Calculated properties

Q: What does ωB97M-V//ωB97X-D3(BJ) give for the gas-phase dissociation GeCl(NMe2)2⁻ → GeCl(NMe2) + NMe2⁻ (remark: not checked against measurements)?
A: The reaction energy for dissociation at 0 K is 2.88 eV.